r²SCAN on r²SCAN+rVV10 geometries run on aminated m-HfO₂(001) surface with bridging NH₂ and bridging OH coverages of 3.8 and 3.8 nm⁻², respectively, C atom (in C8H25HfN4; bonded to 3 H and N; one of 8 alike) of reacted Hf(NMe2)4 (turned into C8H25HfN4 (with H from the slab, on N and O)), adsorption density 0.95 nm⁻² (remark: the surface is metastable, as it has a lower form; other products may be lower) finished: ground-state Bader charge of C = 0.37 e, QTAIM charge of C in the presence of the core hole, including the hole's charge = -0.77 e, ΔN_Bader of the adsorbate (core-hole state minus ground state, overestimates charge transfer) = 0.13, difference between the highest and lowest initial-state C 1s shifts of like atoms = 0.62 eV